Calculations on a (11-20)-oriented ordered Cd<sub>0.25</sub>Hg<sub>0.75</sub>Te surface (R3m) (film thickness 4.6 Å) with hybrid DFT (HSE06) yield an E<sub>vac</sub> − E<sub>VBM</sub> of 5.5 eV.
Calculations on the (11-20) surface of Ga2Al3As2Sb3 (R3m) (8.4 Å film) with DFT (r2SCAN) yield an E<sub>vac</sub> − E<sub>VBM</sub> of 5.1 eV.
With DFT-PBEsol, we obtain for a (110)-oriented ordered PbSnS<sub>1.5</sub>Se<sub>0.5</sub> surface (P4mm) (film thickness 8.8 Å) an E<sub>vac</sub> − E<sub>VBM</sub> of 4.2 eV.
With hybrid DFT (HSE06), we obtain for a (100)-oriented TiCsSeS<sub>2</sub> surface (P-1) (film thickness 16.1 Å) an E<sub>vac</sub> − E<sub>VBM</sub> of 5.5 eV.
With DFT-PBEsol, we obtain for a (11-20)-oriented Ga<sub>2</sub>InB<sub>2</sub>P<sub>5</sub> surface (R3m) (film thickness 3.6 Å) an E<sub>vac</sub> − E<sub>VBM</sub> of 5.6 eV.
Calculations on a (11-20)-oriented ordered Mg<sub>0.8</sub>Zn<sub>0.2</sub>Se surface (R3m) (film thickness 8.3 Å) with DFT-PBEsol yield an E<sub>vac</sub> − E<sub>VBM</sub> of 6.1 eV.
Calculations on the (11-20) surface of CsTlZn2Sb2 (P-3m1) (9.0 Å film) with hybrid DFT (HSE06) yield an E<sub>vac</sub> − E<sub>VBM</sub> of 3.9 eV.
With HSEsol+SOC, we obtain for a (100)-oriented Ga<sub>2</sub>BAs<sub>2</sub>Sb surface (Imm2) (film thickness 5.8 Å) an E<sub>vac</sub> − E<sub>VBM</sub> of 5.5 eV.
Calculations on a (010)-oriented InSrClBr<sub>2</sub> surface (P2<sub>1</sub>/m) (film thickness 11.8 Å) with hybrid DFT (HSE06) yield an E<sub>vac</sub> − E<sub>VBM</sub> of 6.2 eV.
Calculations on a (100)-oriented BaH<sub>2</sub>TeO<sub>2</sub>F<sub>4</sub> surface (Pmn2<sub>1</sub>) (film thickness 4.1 Å) with DFT (r2SCAN) yield an E<sub>vac</sub> − E<sub>VBM</sub> of 7.1 eV.
With SOGGA, we obtain for a (100)-oriented AuSrP surface (Immm) (film thickness 8.6 Å) an E<sub>vac</sub> − E<sub>VBM</sub> of 3.5 eV.
With hybrid DFT (HSE06), we obtain for a (100)-oriented SrB<sub>2</sub>C<sub>2</sub> surface (P4/mbm) (film thickness 13.5 Å) an E<sub>vac</sub> − E<sub>VBM</sub> of 4.3 eV.